DFT results

Compound & Space group & System & Theory & Remark & Result \\
\hline
Nb solute atom at the Σ9 (221) symmetric tilt grain boundary about the [1$\bar{1}$0] axis in body-centred cubic Mo & - & on a Mo site at a distance of 2.3 Å from the grain boundary plane, 1 solute atom per 0.89 nm² of boundary & DFT (r2SCAN) & this method missed its lab check & E$_{seg}$ relative to a substitutional site in bulk Mo (negative if bound) -0.01 eV \\
Cu$_{2}$O(100) with a bridging OH density of 5.6 nm⁻², as a model of the native oxide on Cu & - & bis(cyclopentadienyl)dihydridomolybdenum adsorbed, 1.43 nm² supercell, gas pressure 10 Pa & transition-state theory on optB88-vdW//r2SCAN+rVV10 & not checked against measurements & lg θ$_{eq}$ for molecular adsorption at 250 °C, with no reactions considered -3.8 \\
Li2AgIn & F-43m & - & TASK & not checked against measurements & ρλ at constant λ 9.84 ×10⁻¹⁶ Ω m² \\
perovskite CaHfO3 & - & (111) film at 0% biaxial strain, space group P21/c, pseudocubic axes a ≤ b ≤ c & DFT-PBEsol & the same calculation in r2SCAN+rVV10 missed its lab check; r2SCAN+rVV10 missed a lab check of how strain shifts anatase's soft mode & polar soft-mode frequency ω$_{SM}$ along a 80 cm⁻¹; polar soft-mode frequency ω$_{SM}$ along b 177 cm⁻¹; soft-mode frequency along the c axis 177 cm⁻¹; Δε$_{soft}$/ε$_{ion}$ along a 0.38; soft-mode fraction of the ionic dielectric constant along b 0.27; soft-mode fraction of the ionic dielectric tensor component ε$_{ion}$,cc 0.27 \\
wurtzite BeO with Zn on 50% of the cation sites & - & stress-free, one quasi-random Be24Zn24O48 cell & DFT (LDA) & not checked against measurements & k$_{t}$^2 4.9 % \\
H-terminated Si(100)-(2×1) (one H per dimer atom) & - & etch step (*Si)2(*SiH)Si(OCH3) + H2O(g) → (*Si)2Si(OCH3)(OH) + *SiH2 (H2O breaking the Si-Si dimer bond), supercell cross-section 1.18 nm² & HSE06-D3(BJ)//r2SCAN+rVV10 & its k-points omit Γ, so the gap may be too wide & calculated band gap of the thin slab before the reaction step, including surface states 2.08 eV; vacuum-referenced highest occupied eigenvalue of the slab prior to the step -5.47 eV; E$_{LUMO}$ (slab, before reaction, vs. vacuum) -3.39 eV; calculated HOMO–LUMO gap of the thin slab at the transition state, including surface states 2.10 eV; calculated E$_{g}$ of the thin slab with adsorbed products, surface states included 2.15 eV \\
amorphous SiO$_{2}$ structure of typical density obtained via bond-switching moves & - & one CH4 molecule, saddle-point configuration at one amorphous cell's Si7O7 ring bottleneck, nearest atom 2.29 Å from the center in the gas-free matrix, minimum penetrant–matrix distance H–O 2.18 Å & r2SCAN+rVV10 & the glass is a bond-switching model & harmonic vibrational frequency of the guest's 13th highest mode with the glass atoms frozen 270 cm⁻¹; harmonic vibrational frequency of the guest's 14th highest mode with the glass atoms frozen 220 cm⁻¹ \\
bare Ru(0001) slab & - & F atom (in F5Mo; bonded to Mo, and to Ru of the surface; F-Mo 1.98 Å, F-surface Ru 2.17 Å; one of 2 alike) of the adsorbed product of the step MoF6 → MoF5* + F*, surface concentration Γ = 0.99 nm⁻² & r2SCAN+rVV10 & the product may have lower forms & height along the surface normal, measured from the adsorbate-free slab's topmost heavy atom 2.2 Å \\